First-principles data

r2SCAN+U run on Sr3Fe2MoO9 (P21/c) finished: maximum on-site magnetic moment = 3.85 μB, saturation magnetisation μ_0M_s = 0.00 T, lowest energy among non-FM spin configurations, referenced to FM = -234 meV per magnetic atom
r2SCAN run on BaTi2Nb2O6 (P4/mmm) finished: density ρ = 6.19 g/cm³, energy above the convex hull of competing phases = 18 meV atom⁻¹, E_coh = 6.63 eV per atom, density of states at the Fermi energy = 0.16 per eV per atom
r2SCAN+rVV10, from the optical spectrum run on CuS2 (Pnnm) finished: ħω_p (Drude) = 5.03 eV
r2SCAN run on Al2CaP2 (P6_3/mmc) finished: volume = 21 Å3/atom
r2SCAN+rVV10 run on Bi2Sn2Hg (I4/mmm) finished: second-highest principal plasma energy divided by the highest = 1, integrated solar absorptance A_sol of an optically flat surface = 52 %, luminous transmittance in daylight (10 nm film) = 22 %, plasmonic quality factor −ε_1/ε_2 at 633 nm = 0.00, reflectivity at 633 nm = 46 %, polarised reflectance contrast ΔR at 633 nm = 12 points
r2SCAN+rVV10 run on Mg2Ge3O8 (C2/m) finished: bulk modulus K = 161 GPa
r2SCAN+rVV10 run on Sr3BO3P (P6_3/mmc) finished: κ_lat along the a axis at room temperature from the phonon Boltzmann equation in r2SCAN = 3.48 W m-1 K-1, lattice thermal conductivity along the b axis at room temperature (BTE, r2SCAN) = 3.48 W m-1 K-1, c-axis phonon thermal conductivity κ_ph at room temperature (Boltzmann transport equation, r²SCAN meta-GGA) = 3.18 W m-1 K-1, phonon mean free path at 50% cumulative lattice thermal conductivity at room temperature (BTE, r2SCAN) = 41.5 nm, isotopically pure average lattice thermal conductivity at room temperature (r2SCAN, BTE) = 3.42 W m-1 K-1, fractional four-phonon contribution to the inverse lifetime of heat-carrying phonons at room temperature from Boltzmann transport theory at the r2SCAN level = 6.2 %
PBEsol run on Sc3Co2In4 (P-6) finished: modulus of rigidity = 49 GPa, tensile modulus = 125 GPa
r2SCAN run on CoFeSi (Pnma) finished: mean interband contribution to Im ε between 800 and 2500 nm = 26.0, mean absorption cross section per unit volume of a small sphere in water at wavelengths from 700 to 1350 nm = 6.3 μm² per μm³, mean absorption cross section per unit volume of a small sphere in water at wavelengths from 400 to 700 nm = 16.2 μm² per μm³
r2SCAN run on SrAg2In3 (C2/m), (010) surface finished: work function φ = 3.8 eV
isotropic Eliashberg theory in r2SCAN run on Ti2CaN3 (Immm) finished: superconducting T_c within the isotropic approximation to Eliashberg theory = 0.4 K
r2SCANh run on In3AgAs2Te2 (Fmm2) finished: magnetic moment = 0.0 μB per atom